| Compound | Symmetry | System | Method | Remark | Surface energy [J/m2] |
|---|---|---|---|---|---|
| MgAl2Se4 | Pm | (111) surface | r2SCAN+rVV10 | - | 0.45 |
| chalcopyrite CuGaSe2 | I-42d | (110) surface | r²SCAN | - | 0.42 |
| cubic BiNaFr₂Br₆(111) surface | Fm3̄m | - | r²SCAN | - | 0.17 |
| Bi3RhZrIr3O14 | R-3m | (10-11) surface | r²SCAN | - | 1.12 |
| rhombohedral Fe₄MnNb₂Zr(011̄2) surface | R3m | - | r²SCAN | - | 2.43 |
| monoclinic AgInSe₂O₈(101̄) surface | C2/m | - | r²SCAN | - | 0.37 |
| cubic InRhNi₂(331) surface | F4̄3m | - | r²SCAN | - | 1.64 |
| orthorhombic HgTa₂Hf₂Si(131) surface | F222 | - | r²SCAN | - | 2.07 |
| BiTaO4 | Pnna | (101) surface | r²SCAN | - | 0.84 |
| tetragonal MoN₉(310) surface | I4/m | - | r²SCAN | - | 0.03 |
| orthorhombic CoSmSi₂(101) surface | Cmcm | no spin | r²SCAN | - | 1.62 |
| monoclinic In₄Mg₃Te₉(203̄) surface | C2 | - | r2SCAN+rVV10 | - | 0.50 |
| triclinic Fe₄NaN₄(010) surface | P1 | - | r²SCAN | may be polar | 0.95 |
| antiperovskite Mg₃SbN(210) surface | - | - | r²SCAN | - | 1.11 |
| monoclinic VTi₄CaSr₄N₁₀(001) surface | P2₁/m | - | r²SCAN | - | 0.73 |
| orthorhombic VMgSiO₄(110) surface | Imma | - | r²SCAN | - | 1.63 |
| Ti2AlN | P63/mmc | (20-21) surface | r²SCAN | - | 2.00 |
| monoclinic TaTi₂GaO₈(211) surface | P2/c | - | r²SCAN | - | 1.14 |
| AlZr₂N MAX phase(202̄1) surface | - | - | r²SCAN | - | 1.86 |
| monoclinic Mn₆VNb₂(101) surface | Cm | - | r²SCAN | - | 1.99 |
| monoclinic Co₂CrVSi₂(101̄) surface | P2₁/m | - | r²SCAN | - | 2.41 |
| monoclinic CdSr₂O₂I₂(010) surface | P2₁/c | - | r2SCAN+rVV10 | - | 0.54 |
| tetragonal Au₂AgAsS₄(114) surface | I4̄2m | - | r²SCAN | perhaps lowered by a distortion | 0.04 |
| orthorhombic HfLa₂O₅(001) surface | Pnma | - | r²SCAN | - | 1.00 |
| monoclinic BiBa₃O₆(113̄) surface | P2₁/c | - | r²SCAN | - | 0.35 |
| tetragonal Co₄Fe₃(110) surface | I4/mmm | - | r²SCAN | - | 2.69 |
| orthorhombic PtNi₄Co₃(100) surface | Amm2 | - | r²SCAN | - | 2.03 |
| rhombohedral Pd₁₂Co₃Ti₄Sc(0001) surface | R3m | - | PBEsol | - | 1.77 |
| hexagonal Si₂O₃F₂(112̄0) surface | P6mm | - | r²SCAN | perhaps lowered by a distortion | 1.22 |
| hexagonal SnPbMn₆(0001) surface | P6̄m2 | - | r²SCAN | - | 0.92 |
| CaNiPd6 | Fm-3m | (111) surface | r²SCAN | - | 1.21 |
| Co6NiPt | Fm-3m | (211) surface | r²SCAN | - | 2.41 |